Computed values

Formula  Symmetry  Theory  Shear modulus [GPa]  Young's modulus [GPa]
GaVO4  C2/m  r2SCAN  64  170
PdCdSb  F-43m  r2SCAN  24  66
Sc6Mg6ReAu11Sn12  Pm  r2SCAN  35  92
Fe4AlB6  Cmmm  r2SCAN  119  293